DFT results

| formula | symmetry | functional | ΔH_mix from the Im-3m end members Ta and Hf [meV/atom] |
|---|---|---|---|
| HfTa3 | P4/mmm | SevenNet-0 (machine-learned potential) | 73.72 |